Within rev-vdW-DF2, an ordered monolayer of the sulfonic acid C18H38O3S (R-SO3H → RSO3* + ½ H2, R = octadecyl) on bare Ru(0001) surface (4.54 molecules/nm², 2 per cell) (remark: not checked against measurements) is found to have a monolayer formation energy per molecule from the uncoated substrate and the vapor (negative values favorable) of -3.25 eV, a monolayer formation energy per unit area from the uncoated surface and the gas (negative if favourable) of -14.8 eV/nm² and a work function of the bare surface of 5.34 eV.
An ordered monolayer of the carboxylic acid C9H18O2 (R-COOH → RCOO* + ½ H2, R = octyl) on clean TiN(100) surface (3.74 molecules/nm², 1 per cell) was studied in BEEF-vdW on rev-vdW-DF2 geometries (remark: not checked against measurements), where its monolayer formation energy per molecule from the uncoated substrate and the vapor (negative values favorable) equals -2.63 eV and its work function of the bare surface equals 3.15 eV.
Within r2SCAN+rVV10 on rev-vdW-DF2 geometries, an ordered monolayer of the sulfonic acid C18H38O3S (R-SO3H → RSO3* + ½ H2, R = octadecyl) on bare Cu(111) surface (3.64 molecules/nm², 1 per cell) (remark: not checked against measurements) is found to have a monolayer formation energy per molecule from the uncoated substrate and the vapor (negative values favorable) of -2.69 eV and a work function of the bare surface of 4.95 eV.
An ordered monolayer of the carboxylic acid C3H6O2 (R-COOH → RCOO* + H*, R = ethyl, H* on a surface anion) on bare α-Al2O3(0001) slab (5.11 molecules/nm², 1 per cell) was studied in optB88-vdW on rev-vdW-DF2 geometries (remark: not checked against measurements), where its monolayer formation energy per molecule from the uncoated substrate and the vapor (negative values favorable) equals -2.50 eV.
Within rev-vdW-DF2, an ordered monolayer of the sulfonic acid C10H5F17O3S (R-SO3H → RSO3* + H*, R = 1H,1H,2H,2H-perfluorodecyl, H* on a surface anion) on bare monoclinic HfO2(-111) (3.44 molecules per nm², 3 per cell) (remark: not checked against measurements) is found to have a monolayer formation energy per molecule from the uncoated substrate and the vapor (negative values favorable) of -3.40 eV and a monolayer formation energy per unit area from the uncoated surface and the gas (negative if favourable) of -11.7 eV/nm².
Within BEEF-vdW on rev-vdW-DF2 geometries, an ordered monolayer of the phosphonic acid C8H19O3P (R-PO(OH)2 → RPO3H* + ½ H2, R = octyl) on bare Ag(111) surface (3.47 molecules/nm², 1 per cell) (remark: not checked against measurements) is found to have a monolayer formation energy per molecule from the uncoated substrate and the vapor (negative values favorable) of -1.21 eV and a work function of the bare surface of 4.68 eV.
An ordered monolayer of the sulfonic acid C4H10O3S (R-SO3H → RSO3* + ½ H2, R = butyl) on bare W(110) (4.72 molecules per nm², 1 per cell) was studied in BEEF-vdW on rev-vdW-DF2 geometries (remark: not checked against measurements), where its monolayer formation energy per molecule from the uncoated substrate and the vapor (negative values favorable) equals -2.25 eV and its work function of the bare surface equals 5.07 eV.
Within BEEF-vdW on rev-vdW-DF2 geometries, an ordered monolayer of the thiol C12H26S (R-SH → RS* + H*, R = dodecyl, H* on a surface anion) on bare rutile TiO2(110) (3.49 molecules/nm², 2 per cell) (remark: not checked against measurements; sensitive to the slab's thickness; protons moved, so the layer isn't quite the equation's product) is found to have a monolayer formation energy per molecule from the uncoated substrate and the vapor (negative values favorable) of -1.15 eV.
An ordered monolayer of the amine C6H7N (R-NH2 → RNH2*, R = phenyl) on bare Mo(110) surface (4.09 molecules/nm², 2 per cell) was studied in r2SCAN+rVV10 on rev-vdW-DF2 geometries (remark: not checked against measurements), where its monolayer formation energy per molecule from the uncoated substrate and the vapor (negative values favorable) equals -1.33 eV and its work function of the bare surface equals 4.77 eV.
An ordered monolayer of the aminosilane C12H29NSi (O-H* + R-SiMe2(NMe2) → O-SiMe2R* + HNMe2, R = octyl) on α-quartz SiO2(0001) with 9.7 geminal silanols per nm² (1.95 molecules per nm², 2 per cell) was studied in BEEF-vdW on rev-vdW-DF2 geometries (remark: not checked against measurements), where its monolayer formation energy per molecule from the uncoated substrate and the vapor (negative values favorable) equals -0.97 eV.
Within r2SCAN+rVV10 on rev-vdW-DF2 geometries, an ordered monolayer of the sulfonic acid C18H38O3S (R-SO3H → RSO3* + H*, R = octadecyl, H* on a surface anion) on bare monoclinic WO3(001) (3.69 molecules per nm², 2 per cell) (remark: not checked against measurements) is found to have a monolayer formation energy per molecule from the uncoated substrate and the vapor (negative values favorable) of -2.80 eV.
Within r2SCAN+rVV10 on rev-vdW-DF2 geometries, an ordered monolayer of the thiol C10H5F17S (R-SH → RS* + ½ H2, R = 1H,1H,2H,2H-perfluorodecyl) on bare Ta(110) surface (2.61 molecules/nm², 1 per cell) (remark: not checked against measurements) is found to have a monolayer formation energy per molecule from the uncoated substrate and the vapor (negative values favorable) of -4.01 eV and a work function of the bare surface of 5.02 eV.